DFT results

The reaction Hf(OtBu)4 → C16H35HfO4* + H* (by C-H scission; Hf(OtBu)4 = tetrakis(tert-butoxo)hafnium) at a full inhibitor layer of butanal (bound by butanal → C4H7O* + ½ H2; 4.0 per nm²), less one molecule per cell, on bare (110) face of tungsten (1.48 nm² supercell, gas pressure 10 Pa) was studied in transition-state theory on r2SCAN+rVV10 (remark: not checked against measurements; assumes that the H is carried off; with estimated vibrations), where its common logarithm of the net per-site reaction rate in s⁻¹ at 150 °C, competition from other reactions ignored equals -3.2, its common logarithm of the net per-site reaction rate in s⁻¹ at 250 °C, competition from other reactions ignored equals -4.0 and its common logarithm of the net per-site reaction rate in s⁻¹ at 350 °C, competition from other reactions ignored equals -4.5.
Within transition-state theory on rev-vdW-DF2//r2SCAN+rVV10, the reaction [C5H7O2]* + Mo(CO)6 → [C5H7O2]Mo(CO)5* + CO at a full inhibitor layer of acetylacetone (enol) (bound by Hacac + OH* → C5H7O2* + H2O; 3.6 per nm²), less one molecule per cell, on amorphous Al₂O₃ surface with an OH density of 7.2 nm⁻² (1.11 nm² supercell, gas pressure 10 Pa) (remark: not checked against measurements; one patch of a glass that a learned potential made; the slab has a lower form; with estimated vibrations) is found to have a common logarithm of the net per-site reaction rate in s⁻¹ at 150 °C, competition from other reactions ignored of -10.3, a common logarithm of the net per-site reaction rate in s⁻¹ at 250 °C, competition from other reactions ignored of -8.2 and a common logarithm of the net per-site reaction rate in s⁻¹ at 350 °C, competition from other reactions ignored of -6.8.
Within transition-state theory on optB88-vdW//r2SCAN+rVV10, the reaction Mo(C6H6)* + H2 → MoH(C6H6·H)* on amorphous Si3N4 with 4.3 NH2 and 4.3 NH per nm², carrying the product of Mo(C6H6)2 → Mo(C6H6)* + C6H6 (1.16 nm² supercell, gas pressure 10 Pa) (remark: not checked against measurements; a lower path may exist; includes a rearrangement of the surface; its edge-sharing tetrahedra may be unusually reactive; its electronic state is in doubt; one patch of a glass that a learned potential made; the adsorbed molecule has a nearly broken bond; the precursor's own reaction is doubtful; the product can fall back, so it assumes a further step that takes 1 s; the slab has a lower form; with estimated vibrations) is found to have a common logarithm of the net per-site reaction rate in s⁻¹ at 150 °C, competition from other reactions ignored of -16.5, a common logarithm of the net per-site reaction rate in s⁻¹ at 250 °C, competition from other reactions ignored of -15.3, a common logarithm of the net per-site reaction rate in s⁻¹ at 350 °C, competition from other reactions ignored of -14.5 and a common logarithm of the net per-site reaction rate in s⁻¹ at 450 °C, competition from other reactions ignored of -13.9.
Within transition-state theory on optB88-vdW//r2SCAN+rVV10, the reaction WF6 → WF5* + F* on clean TiN (100) facet (1.16 nm² supercell, gas pressure 10 Pa) (remark: r2SCAN+rVV10 missed its lab check on sticking probabilities; the path was followed in a higher electronic state) is found to have a common logarithm of the net per-site reaction rate in s⁻¹ at 150 °C, competition from other reactions ignored of 4.2, a common logarithm of the net per-site reaction rate in s⁻¹ at 250 °C, competition from other reactions ignored of 4.1, a common logarithm of the net per-site reaction rate in s⁻¹ at 350 °C, competition from other reactions ignored of 4.1 and a common logarithm of the net per-site reaction rate in s⁻¹ at 450 °C, competition from other reactions ignored of 4.1.
The reaction Hhfac → C5HF6O2* + H* (by C-H scission; Hhfac = hexafluoroacetylacetone (enol)) on bare Mo(110) (1.12 nm² cell, gas at 10 Pa) was studied in transition-state theory on rev-vdW-DF2//r2SCAN+rVV10 (remark: this method missed its lab check on sticking probabilities; assumes that the H is carried off), where its common logarithm of the net per-site reaction rate in s⁻¹ at 150 °C, competition from other reactions ignored equals 4.2, its common logarithm of the net per-site reaction rate in s⁻¹ at 250 °C, competition from other reactions ignored equals 4.2, its common logarithm of the net per-site reaction rate in s⁻¹ at 350 °C, competition from other reactions ignored equals 4.2 and its common logarithm of the net per-site reaction rate in s⁻¹ at 450 °C, competition from other reactions ignored equals 4.1.
The reaction SiMe3(NHSiMe3) → hmds* + H* (by N-H scission; SiMe3(NHSiMe3) = hexamethyldisilazane) on bare (0001) face of ruthenium (1.01 nm² supercell, gas pressure 10 Pa) was studied in transition-state theory on r2SCAN+rVV10 (remark: this method missed its lab check on sticking probabilities; assumes that the H is carried off; with estimated vibrations), where its common logarithm of the net per-site reaction rate in s⁻¹ at 150 °C, competition from other reactions ignored equals 0.4, its common logarithm of the net per-site reaction rate in s⁻¹ at 250 °C, competition from other reactions ignored equals -0.2, its common logarithm of the net per-site reaction rate in s⁻¹ at 350 °C, competition from other reactions ignored equals -0.6 and its common logarithm of the net per-site reaction rate in s⁻¹ at 450 °C, competition from other reactions ignored equals -0.9.
Within transition-state theory on HSE06-D3(BJ)//r2SCAN+rVV10, the reaction O-H* + Ru(EtCp)2 → O-Ru(EtCp)* + EtCpH (Ru(EtCp)2 = bis(ethylcyclopentadienyl)ruthenium) at a full inhibitor layer of tris(dimethylamino)(methyl)silane (bound by SiMe(NMe2)3 + H* → SiC5H15N2* + C2H7N; 1.4 per nm²) on amorphous SiO₂ surface with an OH density of 4.1 nm⁻² (1.45 nm² supercell, gas pressure 10 Pa) (remark: not checked against measurements; one patch of a glass that a learned potential made; the product can fall back, so it assumes a further step that takes 1 s; the slab has a lower form; with estimated vibrations) is found to have a common logarithm of the net per-site reaction rate in s⁻¹ at 150 °C, competition from other reactions ignored of -25.7, a common logarithm of the net per-site reaction rate in s⁻¹ at 250 °C, competition from other reactions ignored of -21.4 and a common logarithm of the net per-site reaction rate in s⁻¹ at 350 °C, competition from other reactions ignored of -18.4.
The reaction [CH3O3S]* + Hf(NMe2)4 → NMe2* + [CH3O3S]Hf(NMe2)3* (Hf(NMe2)4 = tetrakis(dimethylamido)hafnium) at a full inhibitor layer of methanesulfonic acid (bound by MeSO3H → CH3SO3* + ½ H2; 5.4 per nm²) on bare Cu(111) (1.48 nm² cell, gas at 10 Pa) was studied in transition-state theory on r2SCAN+rVV10 (remark: not checked against measurements; a lower path may exist; a surface atom is drawn up, over an unknown barrier; includes a rearrangement of the surface; no saddle was found; the product can fall back, so it assumes a further step that takes 1 s; the products lie above the transition state; the reference layer relaxed to a lower form; with estimated vibrations), where its common logarithm of the net per-site reaction rate in s⁻¹ at 150 °C, competition from other reactions ignored equals -17.2, its common logarithm of the net per-site reaction rate in s⁻¹ at 250 °C, competition from other reactions ignored equals -17.4 and its common logarithm of the net per-site reaction rate in s⁻¹ at 350 °C, competition from other reactions ignored equals -17.6.
Within transition-state theory on r2SCAN+rVV10, the reaction O-H* + MoO2Br2 → O-MoO2Br* + HBr on amorphous HfO₂ surface with an OH density of 6.7 nm⁻² (1.19 nm² supercell, gas pressure 10 Pa) (remark: this method missed its lab check on sticking probabilities; one patch of a glass that a learned potential made; with estimated vibrations) is found to have a common logarithm of the net per-site reaction rate in s⁻¹ at 150 °C, competition from other reactions ignored of 3.0, a common logarithm of the net per-site reaction rate in s⁻¹ at 250 °C, competition from other reactions ignored of 4.1, a common logarithm of the net per-site reaction rate in s⁻¹ at 350 °C, competition from other reactions ignored of 4.1 and a common logarithm of the net per-site reaction rate in s⁻¹ at 450 °C, competition from other reactions ignored of 4.1.
Within transition-state theory on r2SCAN+rVV10, the reaction HfCl4 → HfCl3* + Cl* (opening one of the surface's Si-Si bonds) on Si(100)-(2×1), with one Cl on each dimer atom (1.18 nm² cell, gas at 10 Pa) (remark: this method missed its lab check on sticking probabilities; a higher saddle may lie on the way; a lower path may exist; the product can fall back, so it assumes a further step that takes 1 s; the saddle covers only part of the step; with estimated vibrations) is found to have a common logarithm of the net per-site reaction rate in s⁻¹ at 150 °C, competition from other reactions ignored of -35.7, a common logarithm of the net per-site reaction rate in s⁻¹ at 250 °C, competition from other reactions ignored of -31.2, a common logarithm of the net per-site reaction rate in s⁻¹ at 350 °C, competition from other reactions ignored of -28.2 and a common logarithm of the net per-site reaction rate in s⁻¹ at 450 °C, competition from other reactions ignored of -25.9.